{"compound": "low-density non-crystalline InGaZnO4 (mass density 5.24 g/cm³)", "system": "Ga atom (bonded to 4 O at 1.82 to 1.85 Å), pristine, quenched model 5", "method": "LAK on r2SCAN geometries", "remark": "such values missed their lab check; a learned potential made the glass", "⁷¹Ga NMR quadrupolar coupling parameter C_Q [MHz]": -13.6}
{"compound": "amorphous Ga2O3", "system": "Ga atom (bonded to 5 O; 3.80 Å from the defect) at an O vacancy (charge +2; the missing O was bonded to 3 Ga; nearest metals Ga at 2.3 Å, Ga at 2.4 Å, Ga at 2.7 Å, Ga at 3.0 Å and Ga at 3.3 Å)", "method": "r²SCAN", "remark": "such values missed their lab check; a learned potential made the glass", "⁷¹Ga NMR quadrupolar coupling parameter C_Q [MHz]": -17.9, "electric-field-gradient (EFG) asymmetry η": 0.56}